First-principles data

RPA+ on r2SCAN's orbitals gives F diffusing interstitially in strontium titanium trioxide (tetragonal, -1 charge state) (remark: this method missed its lab check) a hopping barrier within the (1 1 0) plane of 0.93 eV.

r2SCAN with HSE06 band edges gives Mg on Ga's site in SrGa2O4 (P21/c) (site 4e at 0.4 0.63 0.59) a ZPL of the conduction-band-to-defect transition (initial charge state 0) of 2.97 eV, a reorganization energy for electron capture by the q = 0 defect of 1.53 eV, a mean energy of the phonons coupled to electron capture by a center of charge 0 of 49 meV, a lower-bound estimate of the Huang–Rhys parameter S for electron trapping in charge state 0 of 31.3, a classical nonradiative multiphonon (NMP) barrier for electron capture in charge state 0 of 0.34 eV and a photoluminescence peak energy for radiative recombination of a conduction-band electron with the defect in charge state 0 of 1.44 eV.

r2SCAN with HSE06 band edges gives interstitial Ca in CaCuN (P42/mmc) (in the growth that favours it most) (remark: further charges may be stable) a formation energy (EF = Eg/2) of 3.14 eV.

HSE predicts that the (01-11) facet of barium calcium ruthenium oxide (Ba3CaRu2O9) (P-3m1, No. 164) (O-terminated, with Ba3O beneath, from the bulk band edges) has a conduction band minimum below the vacuum level of 1.92 eV.

RPA+ on r2SCAN's orbitals predicts that Cu diffusing interstitially in gallium sesquioxide (β-phase, +2 charge state, unpaired electrons: 1) (remark: this method missed its lab check) has an Em along [0 1 0] of 0.21 eV.

HSE predicts that the silver orthothiophosphate (010) surface (Pmn21, No. 31) (terminated by 2 S, with 2 Ag beneath, from the bulk band edges) has an ionisation energy of 6.15 eV.

r2SCAN+U+rVV10 predicts that manganese indium chloride (MnInCl6) (C2, No. 5) has a net magnetic moment of the monolayer of 4 μB per formula unit, a layer thickness between outermost atomic planes of 2.90 Å, a centre-to-centre layer separation in the crystal of 5.82 Å and a d_min (interlayer, atom to atom) of 3.59 Å.

r2SCAN+rVV10 with HSE06 band edges predicts that a Sn dopant on an In site in In2Ag2Se3S (C2, No. 5) (defect formation energy minimized over growth conditions) has a formation energy (EF = Eg/2) of 0.25 eV.